DFT results

Q: What does optB88-vdW give for SiSeH2 (space group Cm)?
A: The calculated smallest direct gap is 2.373 eV.

Task: estimate the PBEsol result for In2NiPd (space group No. 225).
Answer: elastic constant C44 58.48 GPa, Poisson's ratio (Hill average) 0.385, longitudinal speed of sound in a polycrystal 4.245 km/s, transverse speed of sound in a polycrystal 1.838 km/s and elastic Debye temperature 244.6 K

Task: estimate the PBEsol+DMFT result for Mo3Ti (space group No. 71).
Answer: largest lasting moment of a d shell in the paramagnet 0.109 μB, largest instantaneous moment of a d shell 1.766 μB and mass enhancement of the quasiparticles 1.118

Q: What does HSE06 give for HfPdCuSn2 (space group I-4m2)?
A: The formation energy is -0.22 eV/atom.

Task: estimate the r2SCAN result for Hg2SeTe (space group P3m1) (on the lattice of Cd2SeTe) (remark: without LO-TO splitting).
Answer: highest zone-center phonon 173 cm-1

Task: estimate the r2SCAN result for Al3As2Sb (space group No. 156).
Answer: electron effective mass 0.21 m_e

Q: What does SCAN give for PdSeTe (space group No. 156)?
A: The calculated band gap is 0.00 eV.

Task: estimate the HSE12s result for TaNbWC2 (space group P2/m).
Answer: volume 12.2 Å³/atom